Calculated properties

When a (100) slab of Zn5S4Te (I-4) (8.7 Å thick) is calculated with r²SCAN+D3(BJ), the surface energy σ is 1.10 J/m². When a (11-20) slab of SrMgAuAg (R3m) (9.4 Å thick) is calculated with r²SCAN+SOC (remark: doubtful: it includes the strain energy of another functional's geometry), the surface energy σ is 0.79 J/m².